Simulation summary

* baddeleyite-type HfO₂, (V(O) + Ca(Hf)) complex, charge -1, spin 1/2, on the O site with 3 Hf at a mean 2.08 Å, about C1 symmetry, nucleus: O with 4 Hf at 2.08 to 2.25 Å, 4.92 Å from the atom with the most spin: DFT-HSE06 ¹⁷O principal hyperfine coupling constant (smallest in magnitude) -6.49 MHz, ¹⁷O HFC principal value A_ii (second largest in magnitude) -6.63 MHz, ¹⁷O HFC principal value A_ii (greatest in magnitude) -10.5 MHz, core-polarization contribution to the ¹⁷O isotropic hyperfine coupling constant 0.77 MHz